GGA-PBEsol run on rhombohedral GeSiCSn (No. 160), (11-20)-oriented surface, 5.7 Å film finished: density of states within about 0.2 eV of the Fermi level = 0.480 states/eV per atom
GGA-PBE run on ZrTa4C5 (Immm) finished: density of states within about 0.2 eV of the Fermi level = 0.277 states/eV per atom
DFT-LDA run on tetragonal MgSc2Ga2 (No. 127), (100)-oriented surface, 7.2 Å film finished: density of states within about 0.2 eV of the Fermi level = 0.975 states/eV per atom
DFT-LDA run on Pt finished: density of states within about 0.2 eV of the Fermi level = 1.904 states/eV per atom, mean Fermi velocity = 4.107 10⁵ m/s